- β-TeO₃: r2SCAN+rVV10 mass density 6.46 g/cc, E_hull (compound itself excluded from the hull) -79 meV per atom, cohesive energy 3.77 eV per atom [expt.: density 5.07 g/cm³]
- V3Re2Ru2Al [R-3m]: DFT-r2SCAN calculated band gap 0.00 eV
- Si [P4₁2₁2, tetragonal]: r2SCAN, with faces that PET-OMat relaxed and DFT didn't nanoparticle formation energy at a size of 5 nm, from slabs relaxed only with a machine-learned interatomic potential 0.254 eV per atom
- α-Ca₂SiO₄ [P3̄m1, trigonal]: DD-r2SCANH calculated band gap 7.71 eV
- MgF2·5H2O [Pbcn]: DFT-r2SCAN ε_elec from r2SCAN 2.03
- MgMn₂NiP₂ [P4̄m2, tetragonal]: DFT-r2SCAN ΔHf -0.46 eV per atom
- Na2MgF4 [Pbam], gap: HSE06, wavelength: 589, thickness: 500: r2SCAN with independent particles and HSE06's gap, at long wavelengths long-wavelength refractive index (IPA) 1.34, static birefringence Δn (IPA) 0.005
- KCaAs [P4/nmm]: DFT-HSE06 ΔHf -0.94 eV per atom